DFT results

We ran DD-r²SCAN on the F_O defect in HfO4Zr (Pc, monoclinic) (ordered alloy, lowest-energy configuration for each charge state) (remark: not checked against measurements) and found that its lowest principal value of the force dipole tensor at defect charge q = +1, Fermi level at the top of the valence band (positive when it dilates the crystal) is -3.2 eV, its middle eigenvalue of the elastic dipole tensor, charge state +1, EF at the valence band maximum (positive for lattice expansion) is 1.2 eV and its highest elastic dipole principal value for the defect with charge +1, Fermi level at the top of the valence band (expansion positive) is 3.3 eV.